compound, case, theory, remark, length of the shortest aluminum–aluminum bond [Å], maximum Al–Al bond length [Å], r(Al_surf–Cl_ads) [Å], r(Al_surf–Ta_ads) [Å]
bare Al(111), "surface Al atom (bonded to 7 Al, and to Cl and Ta of the adsorbate; 0.3 Å above the adsorbate-free surface's top heavy atom) beside the adsorbed product of the step TaCl5 → TaCl4* + Cl*, coverage 0.91 per nm²", r2SCAN+rVV10, the product may have lower forms, 2.80, 3.01, 2.37, 3.01